1. orthorhombic Cu3CaO4 (Cmmm, No. 65): DFT (r2SCAN) elastic constant C11 392 GPa, elastic constant C12 151 GPa, elastic constant C13 22.5 GPa, elastic constant C22 389 GPa, elastic constant C23 22.5 GPa, elastic constant C33 99.5 GPa